First-principles data

| crystal | symmetry | case | method | remark | ΔH_f [eV/atom] |
|---|---|---|---|---|---|
| VMoSeTe3 | C2/m | 2D sheet, 1-layer-thick film | rVV10 | - | -0.16 |
| Ag2Ni6RhAl7 | I-42m | - | r2SCAN | doubtful: it includes the strain energy of another functional's geometry | -0.40 |
| Mo2Zn | P-3m1 | - | r2SCAN | - | 0.06 |
| Cu4Au3Rh | C2/m | - | HSE06 | doubtful: it includes the strain energy of another functional's geometry | -0.05 |
| TlKSe2 | I4/mcm | - | PBEsol | - | -0.64 |
| Nb2PtTe6 | C2/m | 2D sheet, 1-layer-thick film | r2SCAN | doubtful: it includes the strain energy of another functional's geometry | -0.45 |
| ordered Hf0.5Ti0.5S2 | Imma | - | LDA | - | -1.76 |
| AuCu2Ca6 | P-31m | - | LDA | doubtful: it includes the strain energy of another functional's geometry | -0.15 |